DFT results

r2SCAN run on hydrogen interstitial (H_i) in amorphous In-Zn oxide with In:Zn = 1:2, charge state +1, H forms a hydroxyl on an O with three Zn neighbours (1.96, 2.02, 2.03 Å), nearest other O 2.25 Å from H (remark: a learned potential made the glass; this method's wavenumbers just missed their lab check) finished: harmonic O–H bond-stretching wavenumber = 3672 cm^-1, oxygen–hydrogen bond length = 0.968 Å, net Bader charge of H = 0.59 e
ωB97M-V//ωB97X-D3(BJ) run on gas-phase dissociative electron attachment e⁻ + NsBu2 → CH3CH2CH(CH3)N + CH3CHCH2CH3⁻, parent molecule: di-sec-butylaminyl radical (remark: not checked against measurements) finished: thermochemical threshold at 0 K = 3.35 eV